At the LDA level, a neutral Arᵢ center in In₄AlPAs₄ (Cm, #8) (30-atom cell, chemical potentials of the pure elements) (remark: doubtful: it includes the strain energy of another functional's geometry) shows a formation energy of 2.64 eV.